First-principles data

| Crystal | Case | Method | Remark | Core-level Ti 2p3/2 binding energy (from the vacuum level of the adsorbate-free surface, calibrated to one measured line) [eV] |
|---|---|---|---|---|
| OH-terminated anatase TiO2(001) (4.7 terminal OH nm⁻²) | surface Ti atom (bonded to 5 O, and to S of the adsorbate; 1.6 Å below the adsorbate-free surface's top heavy atom) beside intact adsorbed HexSH, coverage 0.78 × 10¹⁴ cm⁻² | HSE06 ΔSCF on r2SCAN+rVV10 geometries | its lab check passed, but had no case like this; the real surface's full reconstruction is left out; its calibration, in a metal, may not carry over; less sure for a transition metal in a compound | 463.58 |